Simulation summary

Within rev-vdW-DF2, CH3C(CH2)CH3 on Si-terminated tetragonal WSi2(112) with 14.5 preadsorbed Si atoms/nm² (slab area 1.24 × 10⁻¹⁴ cm² per cell) (remark: the surface itself rearranges; an adsorbed state may be short-lived; the search may have missed a lower arrangement of the layer) is found to have a net atoms-in-molecules (AIM) charge of the adsorbate of -1.20 e, an adsorption-induced work function shift Δφ of -0.44 eV and a top harmonic vibrational frequency of the adsorbed species of 2991 cm⁻¹.
H2 adsorbed on 4H-SiC(0001) with monolayer H termination of the top Si atoms (molecular adsorbate, areal density 1.02 nm⁻²) was studied in r2SCAN+rVV10, where its net QTAIM charge of the adsorbate equals 0.00 e and its vacuum level shift upon adsorption equals 0.00 eV.
Hf(NH3)I adsorbed on Hf/N-terminated HfN(100) was studied in rev-vdW-DF2, where its net atoms-in-molecules (AIM) charge of the adsorbate equals 0.07 e, its ΔΦ upon adsorption (1 adsorbate per 1.03 nm²) equals -0.47 eV and its top harmonic vibrational frequency of the adsorbed species equals 3411 cm⁻¹.
Rh(100) with adsorbed CFO was studied in rev-vdW-DF2, where its net atoms-in-molecules (AIM) charge of the adsorbate equals -0.60 e, its ΔΦ upon adsorption (1 adsorbate per 1.16 nm²) equals 0.23 eV and its top harmonic vibrational frequency of the adsorbed species equals 1064 cm⁻¹.
Within rev-vdW-DF2, CH3CH(CH3)OH adsorbed on Mo(110) with an Cl precoverage of 8.0 nm⁻² (slab area 1.12 × 10⁻¹⁴ cm² per cell) (remark: the layer rearranges into a higher form than its reference, and a lower one may exist) is found to have a net atoms-in-molecules (AIM) charge of the adsorbate of 0.04 e, an adsorption-induced work function shift Δφ of -0.35 eV and a top harmonic vibrational frequency of the adsorbed species of 3099 cm⁻¹.
Within r2SCAN+rVV10, NH2 adsorbed on GaN(10-10), with one OH on each top Ga and one H on each top N (coverage 1.01 per nm², intact) is found to have a net QTAIM charge of the adsorbate of -0.01 e, a vacuum level shift upon adsorption of -0.13 eV and a magnitude of the net Hirshfeld spin moment on the adsorbate of 0.94 μ_B.
atomic N adsorbed on bare Ge(111), with adatoms and rest atoms (2×2) (coverage of 0.60 nm⁻²) was studied in r2SCAN+rVV10 (remark: a bond of the surface opens), where its net QTAIM charge of the adsorbate equals -1.45 e, its vacuum level shift upon adsorption equals 0.08 eV and its magnitude of the net Hirshfeld spin moment on the adsorbate equals 0.02 μ_B.
Within rev-vdW-DF2, CH2OH adsorbed on Al/Cu-terminated θ-CuAl2(101) is found to have a net atoms-in-molecules (AIM) charge of the adsorbate of -0.83 e, a ΔΦ upon adsorption (1 adsorbate per 1.41 nm²) of -0.31 eV and a top harmonic vibrational frequency of the adsorbed species of 3422 cm⁻¹.
Within rev-vdW-DF2, Ta(cyclo[CCHCHCHCH])Cp adsorbed on N-terminated ε-TaN(10-11) (remark: an adsorbate's ring lies on the surface, and has nearly left its metal) is found to have a net atoms-in-molecules (AIM) charge of the adsorbate of -0.50 e, a ΔΦ upon adsorption (1 adsorbate per 1.96 nm²) of -0.44 eV and a top harmonic vibrational frequency of the adsorbed species of 3154 cm⁻¹.
Ta(CH3C(CH2)(CH3)N) adsorbed on Si-terminated TaSi2(10-12) precovered with 15.7 Si per nm² (1.53 nm² cell) was studied in rev-vdW-DF2 (remark: the surface itself rearranges; the layer has a lower arrangement that the search missed; the layer is metastable), where its net atoms-in-molecules (AIM) charge of the adsorbate equals 0.06 e, its adsorption-induced work function shift Δφ equals -0.35 eV and its top harmonic vibrational frequency of the adsorbed species equals 3021 cm⁻¹.
Within rev-vdW-DF2, Ir(CH2CHCH2)(CO)3 adsorbed on Ir(211) precovered with 5.5 H per nm² (1.82 nm² cell) (remark: an adsorbed state may be short-lived; it may split as it lands) is found to have a net atoms-in-molecules (AIM) charge of the adsorbate of -0.29 e and an adsorption-induced work function shift Δφ of -0.17 eV.
Within rev-vdW-DF2, atomic H adsorbed on Al/Co-terminated CoAl(110) precovered with 13.2 Al per nm² (0.91 nm² cell) (remark: the surface itself rearranges) is found to have a net atoms-in-molecules (AIM) charge of the adsorbate of -0.79 e, an adsorption-induced work function shift Δφ of -0.02 eV and a top harmonic vibrational frequency of the adsorbed species of 1060 cm⁻¹.
the Al[CH3CH(CH2)CH3]3Cl adsorbate on the Al-terminated NiAl(100) slab was studied in rev-vdW-DF2, where its net atoms-in-molecules (AIM) charge of the adsorbate equals -1.07 e, its ΔΦ upon adsorption (1 adsorbate per 1.49 nm²) equals -0.18 eV and its top harmonic vibrational frequency of the adsorbed species equals 3006 cm⁻¹.
Hf(NMe2)4 adsorbed on fluorinated monoclinic ZrO2(001), with 7.5 bridging F per nm² (molecular adsorbate, areal density 0.93 nm⁻²) was studied in r2SCAN+rVV10, where its net QTAIM charge of the adsorbate equals 0.28 e and its vacuum level shift upon adsorption equals -1.04 eV.
SiH3CH3 adsorbed on Si-terminated tetragonal MoSi2(112) precovered with 9.7 CO per nm² (1.24 nm² cell) was studied in rev-vdW-DF2 (remark: the surface itself rearranges; the layer rearranges into a lower form than its reference; an adsorbed state may be short-lived; the layer has a lower arrangement that the search missed; may include a further rebuilding of the surface), where its net atoms-in-molecules (AIM) charge of the adsorbate equals 0.11 e, its adsorption-induced work function shift Δφ equals -0.66 eV and its top harmonic vibrational frequency of the adsorbed species equals 3055 cm⁻¹.
SiH3SiHSiH3 on Si-terminated Mo3Si(110) with 3.0 preadsorbed CO per nm² (slab area 1.35 × 10⁻¹⁴ cm² per cell) was studied in rev-vdW-DF2 (remark: an adsorbate has partly split), where its net atoms-in-molecules (AIM) charge of the adsorbate equals -0.31 e, its adsorption-induced work function shift Δφ equals -0.39 eV and its top harmonic vibrational frequency of the adsorbed species equals 2176 cm⁻¹.
iPr-amd adsorbed on Al-terminated Ni2Al3(10-11) (iPr-amd: N,N'-diisopropylacetamidinate) was studied in rev-vdW-DF2, where its net atoms-in-molecules (AIM) charge of the adsorbate equals -1.04 e, its ΔΦ upon adsorption (1 adsorbate per 1.93 nm²) equals -0.59 eV and its top harmonic vibrational frequency of the adsorbed species equals 3127 cm⁻¹.
SiI2N(CH3)2 adsorbed on the Si-terminated HfSi(210) surface (b < c < a) was studied in rev-vdW-DF2 (remark: some starts fell apart, so it may be short-lived), where its net atoms-in-molecules (AIM) charge of the adsorbate equals -0.70 e, its ΔΦ upon adsorption (1 adsorbate per 1.07 nm²) equals -0.23 eV and its top harmonic vibrational frequency of the adsorbed species equals 3031 cm⁻¹.
Within r2SCAN+rVV10, SiH2Cl2(ads) on clean Ru(10-10) (molecular adsorbate, areal density 1.09 nm⁻²) (remark: at best metastable, as a reacted form is lower in r2SCAN+rVV10) is found to have a net QTAIM charge of the adsorbate of 0.00 e and a ΔWF on adsorption of -1.01 eV.
Within r2SCAN+rVV10, SF6 on hydroxylated monoclinic HfO2(001) with 7.6 bridging OH per nm² (molecular adsorbate, areal density 0.95 nm⁻²) is found to have a net QTAIM charge of the adsorbate of -0.03 e and a vacuum level shift upon adsorption of -0.19 eV.
Within rev-vdW-DF2, adsorbed ScI3 on Al3Sc(111) (mixed Al/Sc termination, H precoverage 10.3 nm⁻²) (slab area 1.16 × 10⁻¹⁴ cm² per cell) is found to have a net atoms-in-molecules (AIM) charge of the adsorbate of -0.26 e, an adsorption-induced work function shift Δφ of 0.72 eV and a top harmonic vibrational frequency of the adsorbed species of 235 cm⁻¹.
Within r2SCAN+rVV10, SiH(NMe2)3 adsorbed on hydroxylated β-Ga2O3(010), with 5.8 terminal OH and 5.8 bridging OH per nm² (molecular adsorbate, areal density 0.73 nm⁻²) is found to have a net QTAIM charge of the adsorbate of 0.07 e and a vacuum level shift upon adsorption of -0.42 eV.
Within rev-vdW-DF2, atomic Si adsorbed on Co/Si-terminated CoSi(100) precovered with 13.7 Si per nm² (slab area 1.17 × 10⁻¹⁴ cm² per cell) (remark: the surface itself rearranges) is found to have a net atoms-in-molecules (AIM) charge of the adsorbate of 0.04 e, an adsorption-induced work function shift Δφ of 0.03 eV and a top harmonic vibrational frequency of the adsorbed species of 257 cm⁻¹.
Within r2SCAN+rVV10, CF2 adsorbed on bare anatase TiO2(001) (coverage 0.78 per nm², intact) (remark: the real surface's reconstruction is left out; the surface is metastable, as it has a lower form; at best metastable, as a reacted form is lower in r2SCAN+rVV10; a bond of the surface opens) is found to have a net QTAIM charge of the adsorbate of 0.11 e and a vacuum level shift upon adsorption of 0.62 eV.